DFT results

Li<sub>2</sub>ScTlS<sub>2</sub>Se<sub>2</sub> (space group P1), uniaxially strained by -2.25% along [010]
functional: r²SCAN
frequency of the lowest Γ-point optical mode (negative values denote imaginary frequencies): 62.84 1/cm

CrB-type YGe
functional: HSEsol
theoretical band-gap energy: 0.0 eV
measured: band gap 0 eV (metallic, no gap)

wurtzite CdS (space group P63mc), -2% uniaxial strain along [0001]
functional: r²SCAN
strain-induced change in total energy: 1.949 meV atom⁻¹
σ<sub>uniaxial</sub> (tensile > 0): -1.216 GPa

Ga<sub>2</sub>Al<sub>3</sub>BN<sub>2</sub>As<sub>4</sub> (space group Cm)
functional: PBEsol
ρ: 4.479 g cm⁻³
average nearest-neighbor distance ⟨d<sub>NN</sub>⟩: 2.061 angstrom
cell parameter a: 19.03 angstrom
b: 3.598 angstrom
lattice parameter c: 6.407 angstrom
β angle of the conventional unit cell: 109.2 degrees

In5AlP4As2 (space group P3m1), +2.4% biaxial strain in the (0001) plane
functional: HSE06
(0001) out-of-plane strain: -1.176 %

Cu<sub>2</sub>HfP<sub>2</sub> (space group P-3m1)
functional: PET-OMAD-S (machine-learned potential)
G<sub>VRH</sub>: 45.46 GPa
Young's modulus (Voigt–Reuss–Hill average): 123.0 GPa
elastic constant C<sub>11</sub>: 229.3 GPa
elastic constant C<sub>12</sub>: 95.62 GPa
elastic constant C<sub>13</sub>: 92.29 GPa
elastic constant C<sub>33</sub>: 228.9 GPa

TiPtRhZn (space group I-4m2)
functional: HSE06
DOS near E<sub>F</sub> (about ±0.2 eV): 0.276 states/eV per atom
average Fermi velocity: 7.301 10⁵ m/s

Hf3N2 (space group C2/m)
functional: HSE06+D3(BJ)
DOS near E<sub>F</sub> (about ±0.4 eV): 0.220 states/eV per atom
highest zone-center phonon frequency of the computed cell: 562.7 1/cm